Computed values

Task: estimate the PBEsol+DMFT result for the (110) facet of ordered Zr0.5Ti0.5Fe (P4/mmm) (d_slab = 4.3 Å).
Answer: largest long-lived d-shell local moment in the paramagnetic state 0.752 μ_B, largest instantaneous d-shell magnetic moment 1.923 μ_B and mass enhancement m*/m 1.732